DFT results

## Co5 Ga1 (P-62m)
r²SCAN results
majority-minus-minority spin polarisation of the current: 82 %
lowest Drude plasma frequency in any crystal direction: 5.45 eV
maximum plasma frequency over all directions: 5.76 eV
ρλ product: 11.6 10⁻¹⁶ Ω m²
ρ0λ along the optimal transport axis: 11.6 10⁻¹⁶ Ω m²
highest ρλ among the transport axes: 11.6 10⁻¹⁶ Ω m²

## Al1 Ba1 Pt2 (Pnma)
r²SCAN results
majority-minus-minority spin polarisation of the current: 0.00 %
lowest Drude plasma frequency in any crystal direction: 3.13 eV
maximum plasma frequency over all directions: 4.83 eV
ρλ product: 21.0 10⁻¹⁶ Ω m²
ρ0λ along the optimal transport axis: 13.0 10⁻¹⁶ Ω m²
highest ρλ among the transport axes: 30.6 10⁻¹⁶ Ω m²

## Ca1 Nb2 Tc3 (P4/mmm)
r²SCAN results
majority-minus-minority spin polarisation of the current: -2 %
lowest Drude plasma frequency in any crystal direction: 3.38 eV
maximum plasma frequency over all directions: 5.92 eV
ρλ product: 9.0 10⁻¹⁶ Ω m²
ρ0λ along the optimal transport axis: 7.3 10⁻¹⁶ Ω m²
highest ρλ among the transport axes: 17.5 10⁻¹⁶ Ω m²

## L21 ScCu2Al
r²SCAN results
majority-minus-minority spin polarisation of the current: 0.00 %
lowest Drude plasma frequency in any crystal direction: 5.16 eV
maximum plasma frequency over all directions: 5.16 eV
ρλ product: 12.4 10⁻¹⁶ Ω m²
ρ0λ along the optimal transport axis: 12.4 10⁻¹⁶ Ω m²
highest ρλ among the transport axes: 12.4 10⁻¹⁶ Ω m²

## Co4 Ti3 Zn1 (R-3m)
r²SCAN results
majority-minus-minority spin polarisation of the current: 99 %
lowest Drude plasma frequency in any crystal direction: 3.25 eV
maximum plasma frequency over all directions: 3.28 eV
ρλ product: 19.7 10⁻¹⁶ Ω m²
ρ0λ along the optimal transport axis: 19.5 10⁻¹⁶ Ω m²
highest ρλ among the transport axes: 20.1 10⁻¹⁶ Ω m²

## Ga1 Lu2 Pd3 (P-3m1)
r²SCAN results
majority-minus-minority spin polarisation of the current: 0.00 %
lowest Drude plasma frequency in any crystal direction: 4.91 eV
maximum plasma frequency over all directions: 5.53 eV
ρλ product: 11.8 10⁻¹⁶ Ω m²
ρ0λ along the optimal transport axis: 10.6 10⁻¹⁶ Ω m²
highest ρλ among the transport axes: 12.5 10⁻¹⁶ Ω m²

## S4 Si1 Th5 (Immm)
r²SCAN results
majority-minus-minority spin polarisation of the current: 0.00 %
lowest Drude plasma frequency in any crystal direction: 4.18 eV
maximum plasma frequency over all directions: 4.62 eV
ρλ product: 15.0 10⁻¹⁶ Ω m²
ρ0λ along the optimal transport axis: 13.5 10⁻¹⁶ Ω m²
highest ρλ among the transport axes: 17.2 10⁻¹⁶ Ω m²

## Cd3 Li6 Tl1 (P2_1/m)
r²SCAN results
majority-minus-minority spin polarisation of the current: 0.00 %
lowest Drude plasma frequency in any crystal direction: 4.31 eV
maximum plasma frequency over all directions: 5.68 eV
ρλ product: 15.9 10⁻¹⁶ Ω m²
ρ0λ along the optimal transport axis: 12.8 10⁻¹⁶ Ω m²
highest ρλ among the transport axes: 20.4 10⁻¹⁶ Ω m²

## Au1 Pd4 (Immm)
r²SCAN results
majority-minus-minority spin polarisation of the current: 20 %
lowest Drude plasma frequency in any crystal direction: 5.16 eV
maximum plasma frequency over all directions: 5.87 eV
ρλ product: 8.7 10⁻¹⁶ Ω m²
ρ0λ along the optimal transport axis: 7.1 10⁻¹⁶ Ω m²
highest ρλ among the transport axes: 10.1 10⁻¹⁶ Ω m²

## Ge2 Nb3 (P4/mbm)
r2SCAN+rVV10 results
majority-minus-minority spin polarisation of the current: 0.00 %
root-mean-square band velocity at EF: 3.74 10⁵ m/s
lowest Drude plasma frequency in any crystal direction: 2.59 eV
ρλ product: 15.2 10⁻¹⁶ Ω m²
ρ0λ along the optimal transport axis: 12.8 10⁻¹⁶ Ω m²
highest ρλ among the transport axes: 24.5 10⁻¹⁶ Ω m²

## Ag4SbSe5 (I4/m)
r²SCAN results
majority-minus-minority spin polarisation of the current: 0.00 %
lowest Drude plasma frequency in any crystal direction: 3.07 eV
maximum plasma frequency over all directions: 4.72 eV
ρλ product: 18.6 10⁻¹⁶ Ω m²
ρ0λ along the optimal transport axis: 12.5 10⁻¹⁶ Ω m²
highest ρλ among the transport axes: 24.7 10⁻¹⁶ Ω m²

## Al2 Rh3 Zn1 (P4/mmm)
r²SCAN results
majority-minus-minority spin polarisation of the current: 0.00 %
lowest Drude plasma frequency in any crystal direction: 4.30 eV
maximum plasma frequency over all directions: 5.30 eV
ρλ product: 16.8 10⁻¹⁶ Ω m²
ρ0λ along the optimal transport axis: 14.8 10⁻¹⁶ Ω m²
highest ρλ among the transport axes: 22.9 10⁻¹⁶ Ω m²

## Al1 Cd4 Y5 (P4/mmm)
r²SCAN results
majority-minus-minority spin polarisation of the current: 0.00 %
lowest Drude plasma frequency in any crystal direction: 2.49 eV
maximum plasma frequency over all directions: 3.48 eV
ρλ product: 20.1 10⁻¹⁶ Ω m²
ρ0λ along the optimal transport axis: 16.5 10⁻¹⁶ Ω m²
highest ρλ among the transport axes: 36.1 10⁻¹⁶ Ω m²

## InNb2S4 (Imm2)
r²SCAN results
majority-minus-minority spin polarisation of the current: 0.00 %
lowest Drude plasma frequency in any crystal direction: 0.32 eV
maximum plasma frequency over all directions: 2.88 eV
ρλ product: 34.9 10⁻¹⁶ Ω m²
ρ0λ along the optimal transport axis: 21.2 10⁻¹⁶ Ω m²
root-mean-square band velocity at EF: 3.47 10⁵ m/s

## B1 titanium(II) oxide
r²SCAN results
majority-minus-minority spin polarisation of the current: 0.00 %
lowest Drude plasma frequency in any crystal direction: 5.64 eV
maximum plasma frequency over all directions: 5.64 eV
ρλ product: 7.6 10⁻¹⁶ Ω m²
ρ0λ along the optimal transport axis: 7.6 10⁻¹⁶ Ω m²
highest ρλ among the transport axes: 7.6 10⁻¹⁶ Ω m²

## MoAl4 (Cm)
r²SCAN results
majority-minus-minority spin polarisation of the current: 0.00 %
lowest Drude plasma frequency in any crystal direction: 1.17 eV
maximum plasma frequency over all directions: 2.77 eV
ρλ product: 36.0 10⁻¹⁶ Ω m²
ρ0λ along the optimal transport axis: 22.3 10⁻¹⁶ Ω m²
highest ρλ among the transport axes: 71.4 10⁻¹⁶ Ω m²